First-principles data

| formula | system | method | net unpaired spin on all aluminum atoms combined [electrons] | net unpaired spin on all nitrogen atoms combined [electrons] | net unpaired spin on all antimony atoms combined [electrons] |
|---|---|---|---|---|---|
| wurtzite AlN | antimony substitutional on nitrogen (SbN), +1 charge state, S = 1/2, near-C3v symmetry | PBEsol on HSE06 geometries | 0.20 | 0.41 | 0.40 |